Calculated properties

According to r2SCAN+U, RbFe2F6 (Pnma) has a calculated band-gap energy of 0.89 eV.